Simulation summary

With transition-state theory on optB88-vdW//r²SCAN+rVV10 (no better than guessing on published processes), we obtain for the initial uptake of bis(cyclopentadienyl)dimethylhafnium after the inhibitor aniline (100 Pa; a full layer wherever it stays) on bare W(110) versus amorphous Si₃N₄ with 4.3 NH₂ and 4.3 NH per nm² (precursor partial pressure 10 Pa) (remark: r2SCAN+rVV10 missed its lab check on sticking probabilities; first steps on ideal surfaces, not a film's selectivity; one patch of a glass that a learned potential made; the slab has a lower form; this approach missed its lab check on selectivity; uptake on W(110) is rough) a log10[uptake rate on W(110) / uptake rate on Si₃N₄] at 150 °C of 2.5, a log10[uptake rate on W(110) / uptake rate on Si₃N₄] at 250 °C of 1.8 and a log10[uptake rate on W(110) / uptake rate on Si₃N₄] at 350 °C of 1.4.